First-principles data

At the HSE level, F_O-Y_Ti in anatase (titanium(IV) oxide) (charge +1, spin 1/2, about C2v symmetry, nucleus: Y with 5 O at 2.14 to 2.33 Å and 1 F at 2.22 Å, part of the defect, 2.33 Å from the atom with the most spin) (remark: a lower, rearranged state exists; the isotropic part lacks core polarization) shows a principal ⁸⁹Y hyperfine value (smallest in size) of 4.21 MHz, a principal ⁸⁹Y hyperfine value (middle in size) of 5.37 MHz and a principal ⁸⁹Y hyperfine value (largest in size) of 5.80 MHz.
According to HSE, the Sn_Y defect in cubic yttrium sesquioxide (charge 0, spin 1/2, on the Y site with 6 O at a mean 2.28 Å, about S6 symmetry, nucleus: Y with 6 O at 2.28 to 2.29 Å, 5.3 Å from the atom with the most spin, mean of 6 alike) (remark: this charge is never the stable one; the isotropic part lacks core polarization) has a principal ⁸⁹Y hyperfine value (smallest in size) of -1.72 MHz, a principal ⁸⁹Y hyperfine value (middle in size) of -1.75 MHz and a principal ⁸⁹Y hyperfine value (largest in size) of -1.89 MHz.